Compound; Symmetry; Case; Method; Remark; Result
HfTa2WC4; R3m, no. 160; -; PET-MAD-S 1.6 (machine-learned potential); -; "Hill-averaged shear modulus GH 149.2 GPa; isotropic Young's modulus in the Voigt–Reuss–Hill (VRH) scheme 376.1 GPa; stiffness matrix element C11 452.6 GPa; stiffness matrix element C12 146.4 GPa; stiffness matrix element C13 188.4 GPa; stiffness matrix element C33 406.8 GPa"
Nb8As3P5; Cm; +2% biaxial strain in the (001) plane; DFT (r2SCAN); doubtful: the average over energy may be far from the value at the Fermi level itself, and can even change the other way; DOS within ~0.4 eV of EF 0.256 states/eV per atom
In3GaSe4; P3m1; -0.5% uniaxial strain along [0001]; PBE+D3(BJ); -; average volume per atom 28.1 Å³/atom
PdAuBi8; C222, no. 21; -; DFT (PBEsol); -; average volume per atom 28.3 Å³/atom